| crystal | symmetry | system | functional | remark | result | expt. |
|---|---|---|---|---|---|---|
| Mg2HgZnS4 | I-42m, no. 121 | - | DFT-HSE06 | - | energy of formation -1.08 eV/atom | - |
| ZnCN2 | I-42d, no. 122 | (110) slab | band alignment in G0W0 (on r2SCAN's bands) | - | ionisation energy by G0W0 8.28 eV | - |
| CrTi2O6 | P-31m, no. 162 | - | r2SCAN+U+rVV10 | - | theoretical band gap 0.00 eV | - |
| La2SnSb | Cmcm, no. 63 | - | r2SCAN+rVV10 | - | elongation of the equilibrium shape 1.04; flatness of the equilibrium shape 1.017; share of the equilibrium shape on its main form of face 66 %; mean surface energy of the equilibrium shape 0.78 J/m²; formation energy of a 5 nm particle -0.987 eV per atom | - |
| Y2Te3 | Fddd, no. 70 | - | DFT-r2SCAN | - | adsorption energy of H2O by the try's functional -0.96 eV | - |
| Ti5Ge4 | Pnma, no. 62 | compare: mixture | LDA against the same mixture relaxed again | - | energy in LDA above the mixture of its competing phases -19 meV per atom | - |
| In8Se | I4/mmm, no. 139 | (301) slab | DFT-r2SCAN | - | surface energy 0.18 J/m2 | - |
| Ag8ScAs7Se16 | P-1, no. 2 | - | r2SCANh | - | density 6.31 g/cm³; energy above competing phases 80 meV/atom | - |
| HfPt12Sn3 | P4/mmm | - | DFT-r2SCAN | - | energy of formation -0.59 eV/atom | - |
| Mg17GaAl11 | Cm, no. 8 | (110) slab | RPBE | - | adsorption energy of N by RPBE -0.61 eV | - |
| gamma-Sr2GeSe4 | - | - | r2SCAN+rVV10 | - | density 4.66 g/cm³; energy above competing phases -12 meV/atom; cohesive energy 4.19 eV/atom | density = 4.66 g/cm³ (orthorhombic, calculated from lattice parameters) |
| Sr2Sn | Pnma, no. 62 | - | HSE06+D3 | - | net moment 0.00 μB/atom | - |
| Zn5Te4Se | P3m1 | interstitial Al | r2SCAN+rVV10 | with one Zn atom pushed out of its site, may include the filling of a band | voltage for one added Al atom -0.93 V | - |
| Zn15BeO16 | Cm, no. 8 | - | DFT (LDA) | - | net moment 0.00 μB/atom | - |
| PrNi2Ga3 | Cmcm, no. 63 | (100) slab | DFT-r2SCAN | on the PrGa side of (100), with the saddle 0.10 eV below the gas | barrier to splitting gaseous NH3 in r2SCAN 0.00 eV | - |
| BaIrAgH6 | F-43m, no. 216 | - | DFT-PBEsol | - | net moment 0.00 μB/atom | - |